Calculated properties

Ta6NbCo6 (space group #166), (10-11)-oriented surface, 4.2-Å-thick slab by DFT (r2SCAN) → total magnetic moment per atom 0.44 μB/atom
Ba2CuZn (space group #194) by WC (remark: without LO-TO splitting) → ω_max(Γ) 169 cm⁻¹